DFT results

Formula  Space group  Method  Bulk modulus K [GPa]
Mg3PtAl3Si2  P-62m  PET-OMat-S (machine-learned potential)  83